Simulation summary

NbSeF9 [R3]
functional: r²SCAN+rVV10
ε_STH − ε_VBM: 4.54 eV
self-trapping energy for holes: 1.87 eV

MgZn2TeSe2 [I-4m2]
functional: DFT-HSE06
calculated E_gap: 2.31 eV

Th3CN2 [P-3m1]
functional: DFT-r2SCAN
magnetic moment: 0.00 μB/atom

Ba2(PO4)I [I4/mcm]
functional: r²SCAN+rVV10
E_f: -2.89 eV atom⁻¹

TaP [P63/mmc]
functional: DFT-r2SCAN
G-modulus: 111 GPa
modulus of elasticity in tension: 284 GPa

Al2CS [Pna21]
functional: DFT-HSE06
calculated smallest direct gap: 3.65 eV

Si39BC39As [P1]
functional: DFT-r2SCAN
G-modulus: 200 GPa
modulus of elasticity in tension: 462 GPa

Na2LaNbO5 [P4/nmm]
functional: DFT-r2SCAN
volume per atom: 15.1 Å3/atom

Zn2NiRe2TeO14 [P-31c]
functional: HSEsol
calculated band gap including spin-orbit coupling: 2.97 eV
volumetric mass density: 5.95 g/cm3
decomposition energy (negative if stable): 77 meV per atom

Li2MgAl20 [Cmmm]
functional: DFT-r2SCAN
magnetic moment: 0.00 μB/atom

LaHf2Ir2 [I4/mmm]
functional: DFT-r2SCAN
G-modulus: 32 GPa
modulus of elasticity in tension: 89 GPa

SrIrIn4 [Pmma]
functional: DFT-r2SCAN
E_f: -0.48 eV atom⁻¹

CsAl3Sb2Te2 [C2/c]
functional: DFT-HSE06
calculated E_gap: 1.95 eV

LuScPd [I41/amd]
functional: BEEF-vdW
E_f: -0.63 eV atom⁻¹

GaSCl [R3m]
functional: DFT-HSE06
calculated E_gap: 3.92 eV

NaLi4Mg4Zn5BeAl5Te20 [P1]
functional: DFT-r2SCAN
volume per atom: 30.4 Å3/atom